Q: What does r2SCAN+rVV10 give for an O vacancy near the interface of Al2O3 on Si(001) (2.8 Å into the amorphous Al2O3 from interface 1, the upper (001) face of Si against Al2O3, total charge 0, reaction: the O vacancy + H2 → 2 H on its cations) (remark: one path at one site in one model; not checked against measurements)?
A: The forward energy barrier is 0.71 eV, the reverse barrier is 1.85 eV and the energy of reaction (final minus initial state) is -1.14 eV.

Q: What does LAK with a full core hole on r2SCAN geometries give for an O atom (neighbours Ga at 1.90 Å (which has 6 O), In at 2.15 Å (5 O), In at 2.29 Å (6 O)) in a-InGaO (In:Ga = 3:1) (defect-free, quenched sample 6, 1 eV broadening, energy scale calibrated to ZnO's measured peak) (remark: such values missed their lab check; a learned potential made the glass)?
A: The O K-edge absorption onset at a cross section of 0.25 Mb is 530.81 eV, the centre of gravity of the oxygen K-edge X-ray absorption spectrum over 528–548 eV is 538.40 eV, the O K-edge XAS peak position (1st of 4 peaks) is 532.3 eV, the O K-edge photoabsorption peak location (no. 2 of 4) is 534.2 eV, the hν at O K-edge XAS peak 3 of 4 is 539.3 eV and the O K-edge NEXAFS peak position (4th of 4) is 542.5 eV.

Q: What does HSE06 hybrid DFT give for H interstitial (H_i) near the interface, o-HfO2(100) on a-SiO2 (6.4 Å into the amorphous SiO2 from interface 1, bonded to 1 O at charge +1, bonded to 1 Si at charge -1) (remark: one site in one model; the H stays a proton, with its electrons on the stack's own atoms; this method missed its lab check)?
A: The one third of the trace of the 29Si hyperfine tensor A, atom with the most spin, charge state 0 is -1238.6 MHz.

Task: estimate the r2SCAN with semicore states result for a Zn atom (bonded to 4 O at 1.87 to 2.09 Å) in a-InZnO (In:Zn = 1:2) (defect-free, quenched sample 6) (remark: such values missed their lab check; a learned potential made the glass).
Answer: nuclear quadrupole coupling constant C_Q of ⁶⁷Zn 26.9 MHz